{"formula": "ScLuIn2O6", "sg": "P-3m1", "xc": "MACE-MPA-0 (machine-learned potential)", "volume [Å3/atom]": 13.7}